Calculated properties

Crystal & Space group & System & Theory & Result \\
\hline
ordered Mg0.5Zn0.5S0.75Se0.25 & P3m1 & - & PET-OMat-S (machine-learned potential) & lowest q = 0 optical phonon frequency ν_opt (minus sign if imaginary) 44.14 cm-1 \\
N3 Ta2 W1 & P-62m & - & PET-OMAD-S (machine-learned potential) & lowest q = 0 optical phonon frequency ν_opt (minus sign if imaginary) 149.9 cm-1 \\
ordered CdS0.5Te0.5 & P3m1 & - & PET-OMat-S (machine-learned potential) & lowest q = 0 optical phonon frequency ν_opt (minus sign if imaginary) 34.10 cm-1 \\
Al1 C2 V1 & R3m & - & PET-OMat-S (machine-learned potential) & lowest q = 0 optical phonon frequency ν_opt (minus sign if imaginary) 189.7 cm-1 \\
tungsten diselenide (WSe2) & - & isolated sheet & PBE & lowest q = 0 optical phonon frequency ν_opt (minus sign if imaginary) 168.8 cm-1 \\
D022 MoAl3 & - & - & PBEsol & lowest q = 0 optical phonon frequency ν_opt (minus sign if imaginary) 197.7 cm-1 \\
CH & P-3m1 & +3% shear strain between [11-20] and [1-100] & PBE+D3(BJ) & lowest q = 0 optical phonon frequency ν_opt (minus sign if imaginary) 1122 cm-1; relative permittivity εr (electronic contribution, averaged over directions) 3.500 \\
Na2TaNbO6 & R3 & - & PBEsol & lowest q = 0 optical phonon frequency ν_opt (minus sign if imaginary) 66.36 cm-1 \\
ordered In0.5Ga0.5N & P-4m2 & +1% biaxial strain in the (001) plane, other dimensions held & PBE+D4 & lowest q = 0 optical phonon frequency ν_opt (minus sign if imaginary) 144.9 cm-1 \\
Be2 Ge2 Li1 & P4/nmm & - & PET-MAD-S 1.6 (machine-learned potential) & lowest q = 0 optical phonon frequency ν_opt (minus sign if imaginary) 72.93 cm-1 \\
C2 Hf1 Si1 & P3m1 & -1.5% biaxial strain in the (11-20) plane & r2SCAN & lowest q = 0 optical phonon frequency ν_opt (minus sign if imaginary) 30.86 cm-1 \\
As1 B1 In1 Sb1 & Pmm2 & - & PBE & lowest q = 0 optical phonon frequency ν_opt (minus sign if imaginary) 39.42 cm-1 \\